Computed values

We ran GGA-PBEsol on fcc ruthenium and found that its electronic DOS in a window of about ±0.4 eV centered on the Fermi energy is 1.071 states/eV per atom.
When trigonal titanium molybdenum niobium sulfide (TiMo2NbS8) in P3m1, no. 156 is calculated with GFN1-xTB (tight binding), the electronic DOS in a window of about ±0.4 eV centered on the Fermi energy is 0.431 states/eV per atom.
We ran optB88-vdW on monoclinic zirconium titanium nitride (ZrTi6N7) in C2/m, no. 12 and found that its electronic DOS in a window of about ±0.4 eV centered on the Fermi energy is 0.421 states/eV per atom.
We ran PBE+D3(BJ) on monoclinic vanadium tin niobium selenide (VSn2NbSe8) in P2/m, no. 10 (same cell size and shape as VSn2NbS8) and found that its electronic DOS in a window of about ±0.4 eV centered on the Fermi energy is 0.386 states/eV per atom, its spin polarization ratio near the Fermi energy is 20.26 % and its largest atomic spin magnetic moment is 1.138 Bohr magnetons.
When trigonal intermetallic Au5Pd3Sn8 in P-3m1, no. 164 is calculated with GGA-PBEsol, the electronic DOS in a window of about ±0.4 eV centered on the Fermi energy is 0.378 states/eV per atom.
When monoclinic ordered W0.5Mo0.5N in C2/m, no. 12 (ε = +2.4% along [010], all other strain components zero) is calculated with GGA-PBEsol, the electronic DOS in a window of about ±0.4 eV centered on the Fermi energy is 0.455 states/eV per atom, the E_strain is 10.76 meV per atom and the applied uniaxial stress (σ > 0 for tension) is 14.45 GPa.
When orthorhombic W2SO9 in Cmmm, no. 65 (at 6 GPa) is calculated with revTPSS, the electronic DOS in a window of about ±0.4 eV centered on the Fermi energy is 0.117 states/eV per atom.
When trigonal NbW2CN2 in P3m1, no. 156 is calculated with GGA-PBEsol, the electronic DOS in a window of about ±0.4 eV centered on the Fermi energy is 0.513 states/eV per atom.
We ran revTPSS on orthorhombic ordered HgSe0.5Te0.5 in Pmmm, no. 47 and found that its electronic DOS in a window of about ±0.4 eV centered on the Fermi energy is 0.454 states/eV per atom.
When Na2VAlO4 in C2/m (no spin) is calculated with revPBE, the electronic DOS in a window of about ±0.4 eV centered on the Fermi energy is 0.577 states/eV per atom.
We ran PBE+D3(BJ) on Hf2SSe2Te in Cm (+2.4% uniaxial strain along [001]) (remark: doubtful) and found that its electronic DOS in a window of about ±0.4 eV centered on the Fermi energy is 0.148 states/eV per atom.
We ran r²SCAN on monoclinic hafnium tantalum carbide (HfTaC2) in Pm, no. 6 (applied [001]–[010] shear of +3%) and found that its electronic DOS in a window of about ±0.4 eV centered on the Fermi energy is 0.235 states/eV per atom, its E_strain is 7.883 meV per atom and its shearing stress is 7.193 GPa.
We ran r²SCAN+D3(BJ)-ATM on orthorhombic tungsten rhenium sulfide (W3ReS8) in Pmm2, no. 25 and found that its electronic DOS in a window of about ±0.4 eV centered on the Fermi energy is 0.211 states/eV per atom.
We ran r²SCAN on trigonal zirconium tungsten nitride (ZrW5N6) in P-31m, no. 162 (+1% axial strain in the [1-100] direction) and found that its electronic DOS in a window of about ±0.4 eV centered on the Fermi energy is 0.421 states/eV per atom.
We ran PW91 on tetragonal ordered Cd0.5Hg0.5Te in P4/mmm, no. 123 and found that its electronic DOS in a window of about ±0.4 eV centered on the Fermi energy is 0.414 states/eV per atom.
We ran GGA-PBEsol on monoclinic NbSiC2 in Pm, no. 6 (+2.4% isotropic strain within the (001) plane) and found that its electronic DOS in a window of about ±0.4 eV centered on the Fermi energy is 0.333 states/eV per atom, its E_strain is 11.54 meV per atom and its average in-plane stress (tensile positive) is 6.327 GPa.